First-principles data

r²SCAN run on Al7Ca3Pt4 (C2/m, no. 12) finished: unscreened intraband plasma energy = 3.86 eV, smallest principal value of unscreened ħω_p = 2.68 eV, lowest plasmon energy = 15.05 eV, −ε′/ε″ (633 nm) = 0.62, opaque-surface solar absorptance α_sol = 33 %, visible transmittance T_vis at a film thickness of 10 nm = 26 %
r2SCAN+rVV10 run on C10H14FN5O5 (P21, no. 4) finished: electron DOS effective mass = 12 mₑ, effective density of states in the conduction band at 300 K = 1.1e+21 per cm³, energy separation to the next conduction band = 0.00 eV, mh* = 8.8 mₑ, m*_DOS,h = 6.4 mₑ, effective density of states in the valence band at 300 K = 4.1e+20 per cm³
r2SCAN+U run on strontium manganese pyrophosphate (P21/c, no. 14) finished: effective mass of electrons = 0.59 mₑ
r2SCAN+rVV10 run on Bi2HfS5 (Cmcm, no. 63) finished: volume = 28.0 Å³ per atom